First-principles data

| Formula | System | Functional | Remark | F 1s core-level binding energy (CLBE, from the surface's pre-adsorption vacuum level, aligned to one measured peak) [eV] |
|---|---|---|---|---|
| fluorinated (-111) facet of m-HfO₂ (θ_F = 18.3 nm⁻²) | F atom (bonded to Si; one of 3 alike) of intact adsorbed SiF4, coverage 0.76 per nm² | HSE06 ΔSCF on r2SCAN+rVV10 geometries | its lab check passed, but had no case like this; the surface is metastable, as it has a lower form | 694.16 |